DFT results

| compound | case | theory | remark | ¹⁷O quadrupole coupling C_Q (eQV_zz/h) [MHz] |
|---|---|---|---|---|
| a-InGaZnO₄ | O atom (bonded to 1 In, 2 Ga and 1 Zn; 3.15 Å from the defect) at an O vacancy holding one H (charge +1; as H on metal; the missing O was bonded to 2 In and 1 Ga; nearest metals Ga at 1.9 Å, In at 2.1 Å, In at 2.7 Å, In at 3.5 Å and In at 3.6 Å) | HSE06 on r²SCAN geometries | such values missed their lab check; a learned potential made the glass | 4.30 |